Calculated properties

LDA predicts that Zn2Al3 (space group R-3m, rhombohedral) has a formation energy of 0.0 eV per atom.
PBEsol gives BaCu2HfSe4 (space group I222, orthorhombic) a formation energy of -1.0 eV per atom.
revTPSS gives Y2Sc2AlN5 (space group R3m, rhombohedral) (remark: doubtful: it includes the strain energy of another functional's geometry) a formation energy of -1.7 eV per atom.
SevenNet-0 (machine-learned potential) predicts that Zn6S5O (space group Pm, monoclinic) has a formation energy of -0.9 eV per atom.
TM predicts that Sc2NbB6 (space group P6/mmm, hexagonal) has a formation energy of -1.0 eV per atom.
r2SCAN predicts that LaInSe2 (space group Pmn21, orthorhombic) has a formation energy of -1.6 eV per atom.
r2SCAN gives Sr2MgH6 (space group P-3m1, trigonal) a formation energy of -0.5 eV per atom.
r2SCAN predicts that Na5CuSb2 (space group R-3m, rhombohedral) has a formation energy of -0.4 eV per atom.
RPA@r2SCAN gives Hf2NbN3 (space group Immm) a formation energy of -1.6 eV per atom.
PBEsol+SOC predicts that HfVSi (space group P4/nmm) (remark: doubtful: it includes the strain energy of another functional's geometry) has a formation energy of -0.8 eV per atom.
r2SCAN predicts that LaPdZn2Al (space group Imm2, orthorhombic) has a formation energy of -0.6 eV per atom.
PBEsol predicts that ScPtCuIn (space group F-43m, cubic) has a formation energy of -0.7 eV per atom.
RPA@r2SCAN gives WMoNiAl (space group F-43m) a formation energy of 0.0 eV per atom.
PBEsol predicts that Pt2Pd2CoNi3 (space group C2/m, monoclinic) has a formation energy of 0.0 eV per atom.
r2SCAN+SOC gives Au5In (space group P-6m2) a formation energy of 0.0 eV per atom.
PBEsol gives Zn6HfO8 (space group Fm-3m, cubic) a formation energy of -1.7 eV per atom.